Q: What does r2SCAN+rVV10 give for a shorted capacitor of wurtzite Ga0.67Sc0.33N (0001) between N-ended VN(111) electrodes (8 cation planes thick, ordered alloy with zigzag chains of the rarer cation, rock-salt VN strained to fit the film, abrupt single-domain model, at the interface that the polarization points away from) (remark: not checked against measurements; an electrode reconstructed)?
A: The N_contacts/A for Sc(film)–V(electrode) is 7.0 per nm², the shortest distance from a film scandium atom to an electrode vanadium atom is 2.95 Å and the average length of interfacial contacts between Sc atoms of the film and V atoms of the electrode is 3.36 Å.